Computed values

[r²SCAN] CrPS4 (space group No. 12), 2D sheet, number of layers: 2: ionization potential = 6.08 eV
[PBE+D3(BJ)] stishovite (SiO2), (110)-oriented surface, 11.9 Å slab: ionization potential = 8.10 eV [measured: SiO2 (amorphous): ionisation energy 9.4 eV]
[PBEsol] Bi2Mg2Ca (space group No. 164), (11-20)-oriented surface, 7.1 Å slab: ionization potential = 4.25 eV
[MS2] InGaSSe (space group R3m), sheet, 3 layers: ionization potential = 5.86 eV
[r²SCAN] lonsdaleite (C) (space group P63/mmc), (0001) surface, 10.4 Å film, hydrogen-capped: ionization potential = 3.25 eV
[PBE] CdCl2 (space group No. 166), 2D sheet, 1 ML: ionization potential = 7.99 eV
[rev-vdW-DF2] SnGeSb4Te8 (space group P2/m), sheet, 2 layers: ionization potential = 4.81 eV
[PBE+D3] gamma-In2S3 (space group No. 164), 2D sheet, 1 ML: ionization potential = 6.92 eV
[HSE06] rhombohedral BN, 2D sheet, number of layers: 2 (remark: doubtful): ionization potential = 6.68 eV
[PBE] rock-salt LiI, (110)-oriented surface, 12.8 Å slab: ionization potential = 5.93 eV [measured: LiI (Fm-3m): ionisation energy 7.3 eV (photoemission threshold)]
[LDA] B2CSe, 2D sheet (remark: doubtful): ionization potential = 4.56 eV
[r²SCAN] ScYN2 (space group No. 123), (110)-oriented surface, 9.4 Å slab: ionization potential = 3.23 eV
[RPBE] Ga2NAs (space group P3m1), (11-20) surface, 7.3 Å film: ionization potential = 4.90 eV
[PBE] ordered Sn0.5Si0.5O2 (space group No. 65), (010)-oriented surface, 12.9 Å slab: ionization potential = 7.22 eV
[PBEsol] ordered Cd0.75Zn0.25S0.5Se0.5 (space group No. 160), (11-20)-oriented surface, 6.2 Å slab: ionization potential = 5.80 eV
[r²SCAN] YScInN3 (space group Imm2), (010) surface, 7.0 Å film: ionization potential = 3.95 eV
[HSE06@PBE] alpha-PbO (space group P4/nmm), sheet, 2 layers: ionization potential = 5.00 eV
[PBEsol] wurtzite AlAs (space group No. 186), (10-10)-oriented surface, 10.4 Å slab: ionization potential = 5.38 eV [measured: AlAs (F-43m): ionisation energy 6 eV]
[HSE06@PBE] LaBiO2I2, sheet (remark: doubtful): ionization potential = 7.00 eV
[LDA] rock-salt BaS, (110)-oriented surface, 17.8 Å slab: ionization potential = 4.03 eV [measured: BaS (cubic, Fm-3m): ionisation energy 4.9 eV (298 K, photoelectric threshold)]
[PBE] B3 AlP, (110)-oriented surface, 11.6 Å slab: ionization potential = 5.74 eV
[WC] SnCdTe2 (space group R-3m), (11-20) surface, 8.7 Å film: ionization potential = 4.38 eV
[HSE06@PBE] AlGa2Sb3 (space group No. 156), (11-20)-oriented surface, 4.4 Å slab: ionization potential = 5.24 eV
[HSE06] K2PdAs2 (space group Cmcm), (100) surface, 13.2 Å film: ionization potential = 3.21 eV
[HSE06] chalcopyrite SnCdAs2 (space group No. 122), (110)-oriented surface, 8.6 Å slab: ionization potential = 5.30 eV
[HSE06] wurtzite InSb (space group No. 186), (11-20)-oriented surface, 4.6 Å slab: ionization potential = 5.42 eV [measured: InSb (F-43m): ionisation energy 4.8 eV (sum of gap and electron affinity)]
[MS2] ZnK4PAs (space group No. 160), (11-20)-oriented surface, 11.3 Å slab: ionization potential = 2.80 eV
[LDA] ordered Hf0.5Ti0.5O2 (space group No. 113), (100)-oriented surface, 7.0 Å slab: ionization potential = 7.87 eV
[PBE+D3(BJ)] ordered W0.5Mo0.5Se2 (space group No. 12), 2D sheet, number of layers: 2: ionization potential = 5.00 eV
[PBE] ZrO2 (space group Pca21), (100) surface, 5.3 Å film (remark: doubtful: the cells may differ in a second way, such as a distortion that only some of them made, so their differences needn't come from the stated change): ionization potential = 7.27 eV
[PBE] ScGaO3 (space group C2/m), (001) surface, 11.7 Å film: ionization potential = 6.56 eV
[r²SCAN] PbSbAsO6 (space group No. 149), (11-20)-oriented surface, 7.8 Å slab: ionization potential = 7.57 eV